When BeRu2Mg2B in F222, #22 is calculated with r2SCAN, the volume per atom is 13.8 Å3/atom.
When La2LiHO3 in Immm, #71 is calculated with r2SCAN, the ΔE_f is -2.79 eV atom⁻¹.
When Ba3Ra5Te8I8 in Cm, #8 is calculated with r2SCAN+rVV10, the calculated band gap is 1.03 eV.
When rubidium azide in Cmcm, #63 is calculated with r2SCAN+rVV10, the magnetization M is 0.00 μB/atom.
When GaSr in Pm-3m, #221 is calculated with r2SCAN (remark: only rough, in a semimetal), the intermediate-to-maximum principal plasma frequency ratio is 1.
We ran anisotropic Eliashberg theory in r2SCAN on Hg2Sr3 in P4/mbm, #127 and found that its Tc within anisotropic Migdal-Eliashberg theory at the r2SCAN level is 0.2 K.
We ran r2SCAN on Mg2NaRbF6 in Amm2, #38 and found that its volume per atom is 12.6 Å3/atom.
We ran r2SCAN on matlockite (PbClF) in P4/nmm and found that its maximum phonon frequency ω_max at the Gamma point (no NAC) is 293 cm⁻¹, its frequency of the most intense Raman mode in the 120–400 cm⁻¹ range is 163 cm⁻¹, its dS/dΩ of the strongest Raman line within 120–400 cm⁻¹ is 174.6 10⁻⁹ per cm and steradian, its total Raman scattering efficiency in the 120–400 cm⁻¹ range (excluding LO modes) is 388.1 10⁻⁹ per cm and steradian and its Raman area ratio A_peak/A_total (strongest peak within 120–400 cm⁻¹ over full spectrum) is 38 %.
We ran isotropic Eliashberg theory in PBEsol on Ga2PdLi in Fm-3m, #225 and found that its isotropic Migdal–Eliashberg critical temperature is 0.3 K.
We ran HSE06 on Na2MgPO4F in Pbcn, #60 and found that its calculated E_g (direct) is 6.78 eV.
When Al2La2Br in P63/mmc, #194 is calculated with PBEsol, the mass density is 5.09 g/cm3 and the DOS(E_F) is 0.39 per eV per atom.
We ran r2SCAN on cobaltite (cobalt sulfarsenide) and found that its ΔE_f is -0.47 eV atom⁻¹.
When Ga2ZnMo3B3 in Cmcm, #63 is calculated with PBEsol, at 300 K with vibrations, the PBEsol volume at 300 K including vibrational effects is 11.57 Å3/atom.
When Tl3CsI4 in Cmmm, #65 is calculated with r2SCAN+rVV10, the E_b (indirect exciton, incl. ionic screening) is 0.0691 eV, the binding energy of the lowest excitonic state corrected for screening by lattice polarisation is 0.0691 eV, the radius a_X of the lowest-lying exciton (lattice polarisation included) is 12.5 Å, the phonon energy ħω below which 90% of the lattice screening arises is 12 meV, the relative decrease in lowest-exciton binding energy from ionic screening is 48 % and the E_b(direct exciton)/ħω(highest polar phonons) is 5.79.
We ran r2SCAN+rVV10 on BiAgK2 in Cmcm, #63 and found that its conduction-band density of states effective mass is 0.24 m_e, its electron effective mass in the lightest direction is 0.21 m_e, its heaviest principal electron mass is 0.36 m_e, its splitting between the lowest and next conduction bands at the conduction band minimum is 0.18 eV, its valence-band DOS effective mass is 1.97 m_e and its hole effective mass in the lightest direction is 1.68 m_e.
When IrTlNa2F6 in R3, #146 is calculated with r2SCAN, the calculated band gap is 2.78 eV.